Relaxed structures from a DFT study of O at the coincidence interface of Cu(111) with Mo(110)

They can include metastable forms and reference structures, such as a clean host or a free molecule. Learned potentials proposed many of the starting structures, and made any amorphous part.

A periodic cell (Cu119Mo64O), relaxed in r2SCAN with the first 36 atoms held:
184
Lattice="0 8.7579 0 -12.641 0 0 0 0.8356 21.565" pbc="T T T"
Mo -6.315 2.21 18.606
Mo -3.156 2.21 18.606
Mo -12.635 2.297 18.583
Mo -9.477 2.297 18.583
Mo -7.895 4.444 18.608
Mo -4.735 4.381 18.596
Mo -1.576 4.444 18.608
Mo -11.056 4.502 18.569
Mo -6.315 6.589 18.606
Mo -3.156 6.589 18.606
Mo -12.635 6.676 18.583
Mo -9.477 6.676 18.583
Mo -7.895 8.823 18.608
Mo -4.735 8.76 18.596
Mo -1.576 8.823 18.608
Mo -11.056 8.881 18.569
Cu -12.337 0.943 20.82
Cu -9.775 0.943 20.82
Cu -4.735 1.408 20.832
Cu -11.056 3.079 20.787
Cu -12.337 5.322 20.82
Cu -9.775 5.322 20.82
Cu -4.735 5.787 20.832
Cu -11.056 7.458 20.787
Cu -7.267 1.236 20.907
Cu -2.204 1.236 20.907
Cu -8.517 3.266 20.888
Cu -0.954 3.266 20.888
Cu -6.01 3.55 20.863
Cu -3.46 3.55 20.863
Cu -7.267 5.615 20.907
Cu -2.204 5.615 20.907
Cu -8.517 7.645 20.888
Cu -0.954 7.645 20.888
Cu -6.01 7.929 20.863
Cu -3.46 7.929 20.863
Cu -12.328 1.74 1.342
Cu -9.787 1.74 1.343
Cu -11.057 3.914 1.326
Cu -12.328 6.117 1.342
Cu -9.786 6.119 1.345
Cu -11.057 8.293 1.325
Cu -7.241 1.843 1.404
Cu -2.236 1.842 1.402
Cu -4.739 1.895 1.395
Cu -8.51 3.976 1.378
Cu -0.964 3.974 1.376
Cu -5.983 4.071 1.405
Cu -3.492 4.07 1.405
Cu -7.238 6.221 1.405
Cu -2.236 6.22 1.4
Cu -4.738 6.273 1.392
Cu -8.512 8.354 1.378
Cu -0.963 8.354 1.372
Cu -5.985 8.45 1.4
Cu -3.493 8.451 1.399
Cu -11.058 1.05 3.393
Cu -8.529 1.08 3.43
Cu -0.951 1.076 3.426
Cu -12.324 3.246 3.402
Cu -9.793 3.249 3.403
Cu -11.058 5.43 3.395
Cu -8.523 5.458 3.432
Cu -0.954 5.455 3.427
Cu -12.324 7.624 3.4
Cu -9.796 7.627 3.407
Cu -2.221 7.671 3.449
Cu -5.999 1.119 3.476
Cu -3.483 1.12 3.478
Cu -7.257 3.293 3.461
Cu -4.737 3.311 3.49
Cu -2.221 3.291 3.463
Cu -5.991 5.496 3.48
Cu -3.482 5.497 3.479
Cu -7.261 7.672 3.458
Cu -4.741 7.694 3.475
Cu -12.312 0.327 5.464
Cu -9.805 0.332 5.474
Cu -7.276 0.375 5.521
Cu -4.742 0.408 5.548
Cu -2.204 0.37 5.508
Cu -11.057 2.515 5.462
Cu -8.537 2.54 5.49
Cu -0.936 2.531 5.48
Cu -12.314 4.711 5.459
Cu -9.799 4.711 5.472
Cu -2.206 4.747 5.523
Cu -7.263 4.753 5.521
Cu -11.062 6.893 5.471
Cu -8.541 6.918 5.491
Cu -0.939 6.916 5.476
Cu -6.005 6.963 5.537
Cu -3.476 6.97 5.531
Cu -6 2.583 5.55
Cu -3.466 2.584 5.561
Cu -4.725 4.775 5.566
Cu -12.309 1.746 7.532
Cu -9.811 1.76 7.542
Cu -11.059 3.936 7.543
Cu -8.551 3.995 7.546
Cu -0.917 3.961 7.524
Cu -12.323 6.127 7.543
Cu -9.821 6.14 7.545
Cu -2.212 6.229 7.549
Cu -8.56 8.372 7.545
Cu -0.927 8.357 7.529
Cu -2.174 1.848 7.581
Cu -7.278 1.868 7.574
Cu -4.72 1.933 7.636
Cu -5.999 4.1 7.61
Cu -7.29 6.243 7.57
Cu -4.749 6.305 7.601
Cu -11.068 8.308 7.562
Cu -6.012 8.483 7.6
Cu -3.475 8.485 7.597
Cu -3.423 4.071 7.68
Cu -1.032 5.391 9.533
Cu -0.921 0.989 9.593
Cu -8.522 1.077 9.6
Cu -12.276 3.075 9.59
Cu -9.766 3.135 9.647
Cu -7.286 3.436 9.642
Cu -8.537 5.459 9.606
Cu -9.788 7.511 9.644
Cu -7.275 7.812 9.627
Cu -2.224 7.773 9.599
Cu -11.056 0.87 9.693
Cu -6.01 1.391 9.697
Cu -3.405 1.456 9.691
Cu -4.754 3.62 9.729
Cu -11.077 5.256 9.669
Cu -6.034 5.755 9.691
Cu -3.529 5.787 9.66
Cu -12.356 7.442 9.667
Cu -4.743 8.04 9.73
O -1.555 3.77 10.726
Mo -7.878 2.229 11.91
Mo -4.722 2.206 11.944
Mo -1.572 2.172 11.946
Mo -11.027 2.314 11.924
Mo -6.28 4.401 11.939
Mo -3.143 4.401 11.898
Mo -12.601 4.491 11.895
Mo -9.474 4.481 11.91
Mo -7.874 6.623 11.903
Mo -4.709 6.56 11.931
Mo -11.028 6.667 11.917
Mo -1.535 6.717 11.908
Mo -6.309 8.779 11.929
Mo -3.135 8.791 11.904
Mo -12.605 8.86 11.905
Mo -9.45 8.85 11.9
Mo -6.308 2.224 14.148
Mo -3.146 2.227 14.137
Mo -12.627 2.275 14.124
Mo -9.464 2.269 14.129
Mo -7.885 4.433 14.133
Mo -1.568 4.439 14.132
Mo -11.039 4.472 14.141
Mo -12.622 6.646 14.124
Mo -6.306 6.606 14.141
Mo -3.148 6.599 14.13
Mo -9.46 6.651 14.131
Mo -11.046 8.848 14.127
Mo -7.884 8.812 14.138
Mo -4.722 8.783 14.142
Mo -4.732 4.41 14.153
Mo -1.566 8.8 14.156
Mo -7.886 2.25 16.38
Mo -4.73 2.212 16.391
Mo -11.045 2.281 16.371
Mo -1.567 2.254 16.377
Mo -6.306 4.414 16.384
Mo -3.15 4.416 16.385
Mo -12.628 4.465 16.371
Mo -9.467 4.462 16.369
Mo -7.886 6.626 16.38
Mo -4.727 6.597 16.385
Mo -1.568 6.624 16.381
Mo -11.048 6.666 16.368
Mo -12.63 8.842 16.369
Mo -9.467 8.842 16.37
Mo -6.307 8.794 16.383
Mo -3.146 8.794 16.382

A periodic cell (Cu120Mo64O), relaxed in r2SCAN with the first 36 atoms held:
185
Lattice="0 8.7579 0 -12.641 0 0 0 0.8356 21.565" pbc="T T T"
Mo -6.315 2.21 18.606
Mo -3.156 2.21 18.606
Mo -12.635 2.297 18.583
Mo -9.477 2.297 18.583
Mo -7.895 4.444 18.608
Mo -4.735 4.381 18.596
Mo -1.576 4.444 18.608
Mo -11.056 4.502 18.569
Mo -6.315 6.589 18.606
Mo -3.156 6.589 18.606
Mo -12.635 6.676 18.583
Mo -9.477 6.676 18.583
Mo -7.895 8.823 18.608
Mo -4.735 8.76 18.596
Mo -1.576 8.823 18.608
Mo -11.056 8.881 18.569
Cu -12.337 0.943 20.82
Cu -9.775 0.943 20.82
Cu -4.735 1.408 20.832
Cu -11.056 3.079 20.787
Cu -12.337 5.322 20.82
Cu -9.775 5.322 20.82
Cu -4.735 5.787 20.832
Cu -11.056 7.458 20.787
Cu -7.267 1.236 20.907
Cu -2.204 1.236 20.907
Cu -8.517 3.266 20.888
Cu -0.954 3.266 20.888
Cu -6.01 3.55 20.863
Cu -3.46 3.55 20.863
Cu -7.267 5.615 20.907
Cu -2.204 5.615 20.907
Cu -8.517 7.645 20.888
Cu -0.954 7.645 20.888
Cu -6.01 7.929 20.863
Cu -3.46 7.929 20.863
Cu -12.324 1.738 1.34
Cu -9.787 1.738 1.342
Cu -11.056 3.913 1.325
Cu -12.326 6.117 1.341
Cu -9.785 6.117 1.342
Cu -11.056 8.291 1.326
Cu -7.241 1.838 1.394
Cu -2.231 1.838 1.393
Cu -4.736 1.888 1.379
Cu -8.511 3.974 1.371
Cu -0.959 3.974 1.369
Cu -5.983 4.065 1.392
Cu -3.489 4.065 1.391
Cu -7.239 6.216 1.397
Cu -2.232 6.216 1.396
Cu -4.736 6.265 1.38
Cu -8.511 8.351 1.371
Cu -5.983 8.443 1.39
Cu -3.489 8.443 1.389
Cu -0.959 8.351 1.37
Cu -11.057 1.048 3.396
Cu -8.528 1.074 3.417
Cu -5.995 1.106 3.448
Cu -3.476 1.106 3.448
Cu -0.944 1.073 3.418
Cu -12.319 3.246 3.4
Cu -9.794 3.247 3.399
Cu -7.26 3.284 3.442
Cu -2.211 3.283 3.442
Cu -11.056 5.43 3.393
Cu -0.947 5.45 3.425
Cu -8.525 5.451 3.424
Cu -12.321 7.623 3.403
Cu -9.792 7.624 3.403
Cu -7.257 7.66 3.441
Cu -2.214 7.659 3.442
Cu -4.735 3.298 3.456
Cu -5.992 5.481 3.459
Cu -3.479 5.481 3.46
Cu -4.735 7.674 3.452
Cu -12.308 0.328 5.471
Cu -9.8 0.328 5.47
Cu -7.274 0.356 5.483
Cu -4.732 0.377 5.496
Cu -2.191 0.357 5.483
Cu -11.054 2.517 5.463
Cu -8.543 2.531 5.474
Cu -0.922 2.532 5.473
Cu -6.003 2.56 5.503
Cu -3.461 2.561 5.502
Cu -12.307 4.71 5.468
Cu -9.801 4.71 5.468
Cu -7.267 4.732 5.504
Cu -4.732 4.746 5.528
Cu -2.196 4.732 5.502
Cu -11.054 6.895 5.469
Cu -8.534 6.906 5.479
Cu -5.998 6.936 5.508
Cu -3.464 6.936 5.508
Cu -0.93 6.906 5.479
Cu -12.289 1.751 7.547
Cu -9.816 1.753 7.544
Cu -7.309 1.842 7.517
Cu -2.154 1.839 7.518
Cu -4.733 1.885 7.545
Cu -8.559 3.981 7.537
Cu -0.904 3.978 7.539
Cu -12.297 6.133 7.548
Cu -9.808 6.134 7.543
Cu -7.281 6.206 7.545
Cu -2.181 6.202 7.547
Cu -0.909 8.35 7.534
Cu -8.555 8.353 7.531
Cu -6.013 8.442 7.532
Cu -3.453 8.438 7.532
Cu -11.053 3.931 7.556
Cu -6.01 4.045 7.582
Cu -3.454 4.043 7.582
Cu -4.732 6.232 7.561
Cu -11.053 8.31 7.565
Cu -6.109 1.329 9.529
Cu -3.357 1.32 9.521
Cu -4.734 7.737 9.533
Cu -8.538 1.035 9.603
Cu -0.929 1.022 9.609
Cu -9.782 3.112 9.647
Cu -7.286 3.393 9.631
Cu -2.179 3.379 9.626
Cu -8.529 5.424 9.6
Cu -0.937 5.41 9.607
Cu -7.271 7.739 9.586
Cu -2.196 7.725 9.584
Cu -11.052 0.869 9.701
Cu -12.323 3.103 9.654
Cu -4.73 3.547 9.696
Cu -11.053 5.256 9.681
Cu -3.436 5.647 9.655
Cu -6.027 5.654 9.66
Cu -12.331 7.483 9.661
Cu -9.778 7.49 9.654
O -4.721 0.659 10.85
Mo -7.904 2.222 11.919
Mo -1.534 2.231 11.921
Mo -11.039 2.302 11.921
Mo -6.306 4.378 11.929
Mo -3.133 4.384 11.925
Mo -12.611 4.46 11.908
Mo -9.467 4.457 11.903
Mo -4.72 6.477 11.939
Mo -7.881 6.625 11.898
Mo -1.554 6.635 11.901
Mo -11.04 6.661 11.919
Mo -12.622 8.833 11.921
Mo -9.454 8.826 11.92
Mo -6.37 8.755 11.94
Mo -3.067 8.758 11.941
Mo -4.72 2.286 12.055
Mo -12.625 2.266 14.136
Mo -9.467 2.264 14.135
Mo -7.887 4.434 14.137
Mo -1.565 4.437 14.136
Mo -11.045 4.465 14.133
Mo -12.623 6.64 14.133
Mo -9.469 6.638 14.133
Mo -6.311 6.604 14.142
Mo -3.143 6.603 14.14
Mo -11.047 8.843 14.132
Mo -6.309 2.224 14.158
Mo -3.141 2.226 14.159
Mo -4.726 4.429 14.191
Mo -7.895 8.805 14.152
Mo -4.726 8.776 14.166
Mo -1.558 8.808 14.151
Mo -4.728 2.217 16.393
Mo -11.048 2.284 16.369
Mo -7.892 2.253 16.39
Mo -1.563 2.255 16.39
Mo -6.31 4.419 16.39
Mo -3.146 4.42 16.39
Mo -12.63 4.464 16.372
Mo -9.467 4.463 16.373
Mo -7.888 6.627 16.383
Mo -4.728 6.603 16.392
Mo -1.568 6.628 16.385
Mo -11.049 6.665 16.371
Mo -12.63 8.844 16.374
Mo -9.467 8.841 16.375
Mo -6.313 8.795 16.39
Mo -3.143 8.796 16.392

A periodic cell (Cu120Mo64O), relaxed in r2SCAN with the first 36 atoms held:
185
Lattice="0 8.7579 0 -12.641 0 0 0 0.8356 21.565" pbc="T T T"
Mo -6.315 2.21 18.606
Mo -3.156 2.21 18.606
Mo -12.635 2.297 18.583
Mo -9.477 2.297 18.583
Mo -7.895 4.444 18.608
Mo -4.735 4.381 18.596
Mo -1.576 4.444 18.608
Mo -11.056 4.502 18.569
Mo -6.315 6.589 18.606
Mo -3.156 6.589 18.606
Mo -12.635 6.676 18.583
Mo -9.477 6.676 18.583
Mo -7.895 8.823 18.608
Mo -4.735 8.76 18.596
Mo -1.576 8.823 18.608
Mo -11.056 8.881 18.569
Cu -12.337 0.943 20.82
Cu -9.775 0.943 20.82
Cu -4.735 1.408 20.832
Cu -11.056 3.079 20.787
Cu -12.337 5.322 20.82
Cu -9.775 5.322 20.82
Cu -4.735 5.787 20.832
Cu -11.056 7.458 20.787
Cu -7.267 1.236 20.907
Cu -2.204 1.236 20.907
Cu -8.517 3.266 20.888
Cu -0.954 3.266 20.888
Cu -6.01 3.55 20.863
Cu -3.46 3.55 20.863
Cu -7.267 5.615 20.907
Cu -2.204 5.615 20.907
Cu -8.517 7.645 20.888
Cu -0.954 7.645 20.888
Cu -6.01 7.929 20.863
Cu -3.46 7.929 20.863
Cu -12.326 1.745 1.336
Cu -9.785 1.746 1.337
Cu -11.055 3.92 1.317
Cu -12.326 6.126 1.335
Cu -9.784 6.125 1.336
Cu -11.055 8.298 1.318
Cu -7.237 1.851 1.397
Cu -4.736 1.905 1.389
Cu -2.233 1.851 1.396
Cu -8.507 3.983 1.369
Cu -0.962 3.983 1.368
Cu -5.98 4.08 1.398
Cu -3.49 4.08 1.397
Cu -7.236 6.231 1.395
Cu -2.235 6.232 1.394
Cu -4.735 6.284 1.384
Cu -8.508 8.363 1.369
Cu -0.962 8.363 1.368
Cu -5.981 8.46 1.396
Cu -3.49 8.46 1.395
Cu -11.056 1.058 3.382
Cu -8.521 1.093 3.417
Cu -0.948 1.091 3.418
Cu -12.322 3.259 3.386
Cu -9.789 3.26 3.385
Cu -7.252 3.308 3.447
Cu -2.217 3.307 3.448
Cu -11.055 5.442 3.375
Cu -8.517 5.474 3.411
Cu -0.952 5.473 3.411
Cu -12.322 7.639 3.388
Cu -9.788 7.64 3.388
Cu -7.251 7.69 3.446
Cu -2.218 7.689 3.447
Cu -5.991 1.137 3.468
Cu -3.478 1.137 3.469
Cu -4.734 3.33 3.475
Cu -5.989 5.517 3.464
Cu -3.48 5.516 3.465
Cu -4.734 7.712 3.466
Cu -11.051 2.53 5.432
Cu -12.313 4.731 5.434
Cu -9.79 4.731 5.435
Cu -11.052 6.915 5.436
Cu -12.31 0.346 5.453
Cu -9.792 0.346 5.453
Cu -7.262 0.398 5.507
Cu -4.731 0.428 5.539
Cu -2.2 0.399 5.506
Cu -8.529 2.557 5.469
Cu -5.996 2.608 5.537
Cu -3.466 2.608 5.537
Cu -0.933 2.557 5.468
Cu -7.256 4.777 5.499
Cu -4.73 4.807 5.539
Cu -2.205 4.777 5.498
Cu -8.522 6.94 5.465
Cu -0.94 6.941 5.463
Cu -5.99 6.99 5.527
Cu -3.471 6.991 5.526
Cu -12.297 1.768 7.507
Cu -9.803 1.768 7.505
Cu -11.051 3.961 7.485
Cu -8.526 4.027 7.501
Cu -0.934 4.026 7.503
Cu -12.318 6.179 7.485
Cu -9.783 6.18 7.485
Cu -7.259 6.268 7.55
Cu -11.05 8.337 7.532
Cu -8.535 8.395 7.529
Cu -0.925 8.394 7.53
Cu -7.274 1.883 7.564
Cu -4.73 1.948 7.615
Cu -2.186 1.882 7.564
Cu -5.993 4.121 7.595
Cu -3.468 4.12 7.595
Cu -4.73 6.327 7.611
Cu -2.202 6.267 7.55
Cu -5.997 8.502 7.592
Cu -3.464 8.502 7.593
Cu -12.427 3.137 9.501
Cu -9.675 3.142 9.497
Cu -11.053 5.458 9.485
Cu -8.502 1.07 9.612
Cu -0.959 1.064 9.613
Cu -7.244 3.433 9.623
Cu -2.216 3.427 9.621
Cu -8.504 5.479 9.569
Cu -0.959 5.475 9.572
Cu -12.351 7.552 9.628
Cu -9.752 7.556 9.625
Cu -7.25 7.803 9.618
Cu -2.211 7.797 9.617
Cu -11.05 0.911 9.66
Cu -6 1.364 9.686
Cu -3.457 1.36 9.684
Cu -4.729 3.607 9.733
Cu -6.002 5.742 9.689
Cu -3.457 5.738 9.686
Cu -4.728 7.98 9.714
O -11.047 3.824 10.846
Mo -7.862 2.248 11.919
Mo -4.723 2.181 11.945
Mo -1.585 2.25 11.918
Mo -6.306 4.407 11.94
Mo -3.141 4.41 11.939
Mo -9.385 4.476 11.93
Mo -0.057 4.476 11.93
Mo -7.88 6.602 11.897
Mo -4.723 6.581 11.943
Mo -1.565 6.609 11.9
Mo -11.042 6.759 11.909
Mo -6.298 8.778 11.926
Mo -3.151 8.78 11.927
Mo -12.628 8.853 11.906
Mo -9.46 8.85 11.908
Mo -11.042 2.191 12.033
Mo -6.308 2.223 14.148
Mo -3.149 2.224 14.149
Mo -12.634 2.261 14.146
Mo -9.464 2.26 14.146
Mo -11.048 4.469 14.149
Mo -12.633 6.641 14.126
Mo -9.465 6.641 14.127
Mo -6.305 6.606 14.148
Mo -3.151 6.607 14.148
Mo -7.888 8.808 14.136
Mo -1.568 8.81 14.136
Mo -7.879 4.438 14.152
Mo -4.729 4.404 14.151
Mo -1.577 4.439 14.15
Mo -11.049 8.813 14.173
Mo -4.728 8.781 14.153
Mo -7.884 2.244 16.39
Mo -4.729 2.215 16.388
Mo -1.576 2.245 16.389
Mo -11.051 2.281 16.371
Mo -6.311 4.413 16.389
Mo -3.149 4.414 16.39
Mo -12.636 4.462 16.376
Mo -9.465 4.461 16.376
Mo -7.889 6.629 16.383
Mo -4.729 6.592 16.39
Mo -1.57 6.63 16.384
Mo -11.051 6.652 16.373
Mo -12.634 8.837 16.376
Mo -9.468 8.836 16.376
Mo -6.311 8.793 16.386
Mo -3.149 8.795 16.387

A periodic cell (Cu119Mo64O), relaxed in r2SCAN with the first 36 atoms held:
184
Lattice="0 8.7579 0 -12.641 0 0 0 0.8356 21.565" pbc="T T T"
Mo -6.315 2.21 18.606
Mo -3.156 2.21 18.606
Mo -12.635 2.297 18.583
Mo -9.477 2.297 18.583
Mo -7.895 4.444 18.608
Mo -4.735 4.381 18.596
Mo -1.576 4.444 18.608
Mo -11.056 4.502 18.569
Mo -6.315 6.589 18.606
Mo -3.156 6.589 18.606
Mo -12.635 6.676 18.583
Mo -9.477 6.676 18.583
Mo -7.895 8.823 18.608
Mo -4.735 8.76 18.596
Mo -1.576 8.823 18.608
Mo -11.056 8.881 18.569
Cu -12.337 0.943 20.82
Cu -9.775 0.943 20.82
Cu -4.735 1.408 20.832
Cu -11.056 3.079 20.787
Cu -12.337 5.322 20.82
Cu -9.775 5.322 20.82
Cu -4.735 5.787 20.832
Cu -11.056 7.458 20.787
Cu -7.267 1.236 20.907
Cu -2.204 1.236 20.907
Cu -8.517 3.266 20.888
Cu -0.954 3.266 20.888
Cu -6.01 3.55 20.863
Cu -3.46 3.55 20.863
Cu -7.267 5.615 20.907
Cu -2.204 5.615 20.907
Cu -8.517 7.645 20.888
Cu -0.954 7.645 20.888
Cu -6.01 7.929 20.863
Cu -3.46 7.929 20.863
Cu -12.335 1.732 1.343
Cu -9.795 1.732 1.345
Cu -11.065 3.906 1.329
Cu -12.336 6.11 1.345
Cu -9.795 6.111 1.348
Cu -11.065 8.284 1.328
Cu -7.25 1.833 1.402
Cu -2.243 1.834 1.4
Cu -4.748 1.884 1.389
Cu -8.521 3.968 1.376
Cu -0.97 3.966 1.376
Cu -5.993 4.061 1.401
Cu -3.499 4.061 1.401
Cu -7.248 6.213 1.403
Cu -2.242 6.21 1.4
Cu -4.745 6.261 1.39
Cu -8.521 8.345 1.379
Cu -0.97 8.346 1.374
Cu -5.994 8.439 1.4
Cu -3.5 8.44 1.397
Cu -11.076 1.037 3.399
Cu -8.546 1.063 3.431
Cu -0.966 1.062 3.427
Cu -12.338 3.234 3.409
Cu -9.811 3.235 3.407
Cu -11.076 5.417 3.402
Cu -8.543 5.442 3.433
Cu -0.965 5.439 3.434
Cu -12.34 7.611 3.408
Cu -9.814 7.613 3.41
Cu -6.015 1.098 3.467
Cu -3.498 1.099 3.467
Cu -7.278 3.277 3.454
Cu -4.753 3.292 3.474
Cu -2.232 3.274 3.459
Cu -6.011 5.478 3.472
Cu -3.494 5.477 3.477
Cu -2.234 7.65 3.451
Cu -7.277 7.652 3.46
Cu -4.754 7.67 3.471
Cu -12.337 0.311 5.474
Cu -9.831 0.311 5.479
Cu -7.299 0.347 5.515
Cu -2.223 0.341 5.497
Cu -4.763 0.373 5.532
Cu -11.08 2.497 5.474
Cu -8.564 2.518 5.489
Cu -0.952 2.513 5.487
Cu -6.03 2.556 5.523
Cu -3.488 2.555 5.532
Cu -12.337 4.688 5.483
Cu -9.829 4.691 5.477
Cu -7.295 4.73 5.517
Cu -4.753 4.747 5.54
Cu -2.218 4.72 5.524
Cu -11.09 6.873 5.482
Cu -8.569 6.896 5.494
Cu -6.024 6.932 5.536
Cu -3.491 6.932 5.537
Cu -0.96 6.888 5.49
Cu -2.198 1.811 7.546
Cu -8.593 3.97 7.546
Cu -8.594 8.349 7.548
Cu -0.949 8.318 7.534
Cu -12.334 1.727 7.558
Cu -9.845 1.736 7.551
Cu -7.314 1.835 7.56
Cu -4.762 1.898 7.582
Cu -11.096 3.903 7.571
Cu -0.956 3.925 7.572
Cu -3.46 4.044 7.617
Cu -6.042 4.067 7.574
Cu -12.36 6.085 7.58
Cu -9.861 6.113 7.552
Cu -7.322 6.217 7.569
Cu -2.221 6.176 7.579
Cu -4.773 6.254 7.602
Cu -11.104 8.277 7.573
Cu -6.042 8.444 7.587
Cu -3.498 8.429 7.577
Cu -0.947 0.941 9.585
Cu -8.551 1.063 9.604
Cu -3.456 1.227 9.567
Cu -7.315 3.413 9.625
Cu -4.829 3.602 9.636
Cu -1.1 5.24 9.644
Cu -8.572 5.44 9.599
Cu -9.822 7.49 9.647
Cu -2.238 7.713 9.6
Cu -7.311 7.792 9.626
Cu -11.083 0.849 9.688
Cu -6.041 1.347 9.668
Cu -12.403 3.059 9.674
Cu -9.809 3.111 9.659
Cu -11.114 5.216 9.694
Cu -6.066 5.73 9.702
Cu -3.548 5.738 9.665
Cu -12.393 7.383 9.696
Cu -4.789 7.957 9.707
O -3.13 2.93 10.713
Mo -7.853 2.214 11.911
Mo -4.707 2.178 11.914
Mo -11.046 2.285 11.916
Mo -1.529 2.257 11.866
Mo -6.305 4.372 11.944
Mo -12.587 4.465 11.923
Mo -9.449 4.467 11.91
Mo -7.88 6.603 11.898
Mo -4.724 6.563 11.939
Mo -1.54 6.613 11.889
Mo -11.014 6.665 11.921
Mo -3.138 8.693 11.926
Mo -9.454 8.835 11.905
Mo -6.289 8.778 11.928
Mo -12.618 8.868 11.903
Mo -3.11 4.496 11.98
Mo -3.133 2.228 14.135
Mo -12.615 2.268 14.13
Mo -9.457 2.266 14.128
Mo -7.877 4.43 14.136
Mo -4.715 4.401 14.145
Mo -1.553 4.441 14.133
Mo -11.034 4.465 14.134
Mo -9.456 6.645 14.134
Mo -6.299 6.602 14.144
Mo -12.62 6.654 14.129
Mo -11.037 8.845 14.126
Mo -7.881 8.805 14.134
Mo -4.721 8.791 14.141
Mo -1.554 8.825 14.119
Mo -6.302 2.216 14.152
Mo -3.135 6.626 14.171
Mo -7.881 2.249 16.379
Mo -4.724 2.219 16.386
Mo -11.044 2.285 16.365
Mo -1.559 2.255 16.379
Mo -6.305 4.418 16.389
Mo -3.141 4.418 16.384
Mo -12.621 4.47 16.376
Mo -9.461 4.462 16.371
Mo -7.883 6.629 16.379
Mo -4.724 6.598 16.385
Mo -1.564 6.635 16.377
Mo -11.046 6.665 16.365
Mo -12.626 8.844 16.37
Mo -9.463 8.845 16.372
Mo -6.304 8.793 16.385
Mo -3.142 8.806 16.385
